First-principles data

formula, space group, functional, remark, relative energy vs. I-42d ordering [meV per atom]
LiAlO2, Cm, vdW-DF-C09, doubtful: it includes the strain energy of another functional's geometry, 131.4
copper indium disulfide (CuInS2), No. 1, DFT-PBEsol, doubtful: it relaxed to a cell whose proportions differ from the given one's by over 8%, 32.58
copper aluminum sulfide (CuAlS2), No. 8, DFT-PBEsol, -, 104.8
zinc tin diarsenide (ZnSnAs2), No. 38, DFT (r2SCAN), -, 48.47